Simulation summary

Task: estimate the r2SCAN+rVV10 result for the band of the antisymmetric Ru-C stretch of CH2 bonded to C and Ru (2 modes per cell) at the reacting site after the step Ru(dmbd)(CO)3 → Ru(dmbd)(CO)2* + CO* (dmbd = 2,3-dimethylbutadiene) on bare Mo(110) (1.1 nm² cell) (remark: such values missed their lab check in r2SCAN+rVV10; the product may have lower forms).
Answer: lowest harmonic normal-mode frequency within the band 337 cm^-1 and harmonic wave number of the uppermost mode in the band 347 cm^-1

Task: estimate the HSE06 ΔSCF on r2SCAN+rVV10 geometries result for an F atom (in F2N; bonded to N; one of 2 alike) of reacted NF3 (split into F2N (on Ge) and F (on Ge)) on H/Ge(100)-(2×1) (1 ML, one H per dimer atom) (coverage 0.78 per nm²) (remark: not checked against measurements; other products may be lower; less sure, as electrons probably drifted into a level that the hole pulls down).
Answer: F 1s binding energy minus that of F bonded to N in gaseous NF₃ -4.54 eV